compound & space group & method & atomic volume [Å3/atom] \\
\hline
Na₆(CN₂)₂ClF & No. 164 & HSE06 hybrid DFT & 15.2 \\